{"formula": "intermetallic MgYAl4(10-10) surface", "sg": "P-3m1, No. 164", "case": "t_film = 9.5 Å", "xc": "GAM", "remark": "doubtful: it includes the strain energy of another functional's geometry", "surface energy [J m-2]": 1.49}
{"formula": "barium iron indium oxide Ba3Fe2InO9", "sg": "P-3m1, No. 164", "case": "manganese substituting for iron (MnFe), 1/4 substitution", "xc": "DFT-r2SCAN", "density of electronic states g(E) within roughly 0.4 eV on either side of the Fermi level [states/eV per atom]": 0.149, "spin polarisation of the electronic states near the Fermi level [%]": 26.80, "net spin magnetisation per cell [Bohr magnetons]": 13, "largest local spin magnetic moment μ_spin [Bohr magnetons]": 3.066}
{"formula": "MgC2", "sg": "P42/mnm", "case": "(100) surface, 11.8 Å film", "xc": "HISS", "calculated minimum vertical band gap [eV]": 4.509}
{"formula": "Zr2VFe3", "sg": "P63/mmc", "case": "(10-10) surface, 8.7 Å film", "xc": "MACE-MPA-0 (machine-learned potential)", "surface energy [J m-2]": 2.36}
{"formula": "intermetallic Ta2MnFe(110) surface", "sg": "Fm-3m, No. 225", "case": "t_film = 4.3 Å", "xc": "mBEEF", "electron work function [eV]": 4.58}
{"formula": "Zr2TaVNb12", "sg": "Imm2", "xc": "MACE-MPA-0 (machine-learned potential)", "B0 [GPa]": 144}
{"formula": "rubidium calcium antimonide RbCaSb", "sg": "P4/nmm, No. 129", "case": "(100) facet, t_film = 16.0 Å", "xc": "DFT-HSE06", "surface energy [J m-2]": 0.43}
{"formula": "titanium tantalum molybdenum silicide Ti2TaMoSi4", "sg": "Pmm2, No. 25", "case": "neutral antisite molybdenum on the titanium sublattice (MoTi) (next to 4 Mo, 6 Si and 2 Ti), 32-atom supercell", "xc": "DFT-r2SCAN", "density of electronic states g(E) within roughly 0.4 eV on either side of the Fermi level [states/eV per atom]": 0.491}
{"formula": "intermetallic Co3Ni4Al7", "sg": "Pm, No. 6", "xc": "DFT (LDA)", "density of electronic states g(E) within roughly 0.4 eV on either side of the Fermi level [states/eV per atom]": 0.538}
{"formula": "copper iron selenide Cu3FeSe4", "sg": "P-43m, No. 215", "case": "aluminum substituting for iron (AlFe), 1/4 substitution", "xc": "DFT-r2SCAN", "density of electronic states g(E) within roughly 0.4 eV on either side of the Fermi level [states/eV per atom]": 0.539, "spin polarisation of the electronic states near the Fermi level [%]": 39.11, "net spin magnetisation per cell [Bohr magnetons]": 7.116, "largest local spin magnetic moment μ_spin [Bohr magnetons]": 3.085}
{"formula": "InAl3As3Sb", "sg": "Cm", "case": "(010) surface, 4.2 Å film", "xc": "DFT-r2SCAN", "ionization potential (IP) [eV]": 5.65}
{"formula": "intermetallic AuCu2Sn4", "case": "(0001)-oriented slab, about 9 Å thick, orientation given in the ordered crystal's axes, with indium in place of the outermost tin", "xc": "DFT-PBEsol", "mean nearest-neighbor separation [Å]": 2.660, "vertical distance between the top and bottom atoms [Å]": 6.896, "nearest-neighbour separation between a substitutional atom and the host film [Å]": 2.654}
{"formula": "CsRbH2Br3Cl", "sg": "C2, No. 5", "xc": "DFT-HSE06", "Hill-averaged shear modulus GH [GPa]": 4.44, "VRH Young's modulus [GPa]": 11.55, "excess enthalpy over a mechanical mixture of I422 CsRbH2Cl4 and I422 CsRbH2Br4 [meV/atom]": -4.490, "Poisson's ratio (Voigt–Reuss–Hill average)": 0.301, "longitudinal acoustic velocity (polycrystalline average) [km s⁻¹]": 2.246, "polycrystalline transverse sound velocity [km s⁻¹]": 1.198}
{"formula": "scandium cobalt indium germanide Sc3CoIn3Ge2", "sg": "P31m, No. 157", "case": "lead substituting for germanium (PbGe), 1/6 substitution", "xc": "DFT-HSE06", "substitutional energy [eV]": 1.21}
{"formula": "CrS2 (chromium disulfide)", "sg": "R3m, No. 160", "xc": "r2SCAN+D3(BJ)", "lattice constant a [Å]": 3.030, "c-axis lattice parameter [Å]": 18.16, "theoretical density [g/cm3]": 4.005, "mean nearest-neighbor separation [Å]": 2.275, "average spacing between neighboring layers [Å]": 6.053}
{"formula": "ordered ScTe0.25Se0.75", "sg": "Pmmm, No. 47", "case": "neutral antisite selenium on the tellurium sublattice (SeTe), 32-atom supercell", "xc": "DFT-r2SCAN", "density of electronic states g(E) within roughly 0.4 eV on either side of the Fermi level [states/eV per atom]": 0.645}
{"formula": "intermetallic Ba2Pt3Zn6(10-10) surface", "sg": "P-62m, No. 189", "case": "t_film = 20.3 Å", "xc": "HISS", "calculated E_gap [eV]": 0.00}
{"formula": "strontium lead titanium oxide SrPb2Ti3O9", "sg": "Pm, No. 6", "case": "tin substituting for titanium (SnTi) (site 2 of 3), 1/6 substitution", "xc": "DD-RSH-CAM", "calculated largest spacing between adjacent energy levels near the Fermi level [eV]": 4.341, "calculated HOMO-LUMO energy gap ΔEHL [eV]": 4.341}
{"formula": "intermetallic TaMo10(110) surface", "sg": "C2/m, No. 12", "case": "t_film = 12.4 Å", "xc": "DFT-HSE06", "density of electronic states g(E) within roughly 0.2 eV on either side of the Fermi level [states/eV per atom]": 0.524}
{"formula": "rhodium gallium germanide Rh2Ga2Ge", "sg": "P-3m1, No. 164", "xc": "DFT-r2SCAN", "lattice constant a [Å]": 4.138, "c-axis lattice parameter [Å]": 5.222}
{"formula": "ordered NaLuSe1.25S0.75", "sg": "Cm, No. 8", "xc": "DFT-PBEsol", "calculated E_gap [eV]": 1.77}
{"formula": "Zn4In4PO9", "sg": "R3m, No. 160", "case": "mid pair", "xc": "PBEsol+D3(BJ)", "remark": "doubtful: it includes the strain energy of another functional's geometry", "E_int of the pair (< 0 for attraction) [eV]": 2.300}
{"formula": "intermetallic CrRh(110) surface", "sg": "P4/mmm, No. 123", "case": "t_film = 9.2 Å", "xc": "v2-sregTM", "density of electronic states g(E) within roughly 0.2 eV on either side of the Fermi level [states/eV per atom]": 1.284, "spin polarisation of the electronic states near the Fermi level [%]": 47.32, "largest local spin magnetic moment μ_spin [Bohr magnetons]": 3.426}
{"formula": "NbCoPb", "sg": "F-43m", "xc": "DFT-PBEsol", "B0 [GPa]": 160}
{"formula": "A15 Mo3Al", "sg": "Pm-3n, No. 223", "case": "magnesium substituting for aluminum (MgAl), 1/8 substitution", "xc": "PET-OMAD-S (machine-learned potential)", "substitutional energy [eV]": 2.00}
{"formula": "ordered W0.25Mo0.75Se1.5Te0.5", "sg": "P-6m2, No. 187", "case": "neutral antisite tungsten on the molybdenum sublattice (WMo) (site 1 of 2), 36-atom supercell", "xc": "DD-RSH-CAM", "calculated largest spacing between adjacent energy levels near the Fermi level [eV]": 0.969, "calculated HOMO-LUMO energy gap ΔEHL [eV]": 0.969}
{"formula": "Ti2TaRu6Al3", "sg": "P-3m1", "case": "neutral Al vacancy (site 2 of 2), 36-atom cell", "xc": "r2SCAN-L", "density of electronic states g(E) within roughly 0.4 eV on either side of the Fermi level [states/eV per atom]": 0.744}
{"formula": "intermetallic PtAuAg2(11-20) surface", "sg": "P-6m2, No. 187", "case": "t_film = 4.2 Å", "xc": "DFT-r2SCAN", "electron work function [eV]": 4.74}
{"formula": "titanium nickel antimonide TiNiSb", "sg": "F-43m, No. 216", "case": "(110) facet, t_film = 10.4 Å", "xc": "MACE-MPA-0 (machine-learned potential)", "surface energy [J m-2]": 1.30}
{"formula": "Y3GeC(100) surface", "sg": "Cmcm, No. 63", "case": "t_film = 7.4 Å", "xc": "DFT-PBEsol", "remark": "doubtful: the cells may differ in a second way, such as a distortion that only some of them made, so their differences needn't come from the stated change", "electron work function [eV]": 2.70}
{"formula": "intermetallic Mg2Au3Bi", "sg": "P4/mmm, No. 123", "xc": "DFT (LDA)", "density of electronic states g(E) within roughly 0.2 eV on either side of the Fermi level [states/eV per atom]": 0.361}
{"formula": "MoSiC2", "sg": "R3m, No. 160", "case": "neutral antisite carbon on the molybdenum sublattice (CMo), 28-atom supercell", "xc": "DFT-r2SCAN", "average outward relaxation of the first-neighbor shell around the defect [Å]": -0.215, "maximum change in position of a host atom [Å]": 0.341}